Simulation summary

Compound & Case & Method & Remark & Log10 of the rate constant of the reaction from the adsorbed state in s⁻¹ (250 °C) \\
\hline
bare Ru(0001) & reaction Co(CO)3(NO) → Co(CO)3* + NO* at a full inhibitor layer of (dimethylamino)trimethylsilane (bound by SiMe3(NMe2) → SiC5H14N* + ½ H2; 1.9 per nm²), 1.57 nm² cell, gas at 10 Pa & transition-state theory on optB88-vdW//r2SCAN+rVV10 & not checked against measurements; from a constrained structure, not a true saddle; the inhibitors move aside, over an unknown barrier; the rate leaves out the wait in a deeper state, so may be far too fast; the top may be a constrained point on the way into the layer; with estimated vibrations & 5.2 \\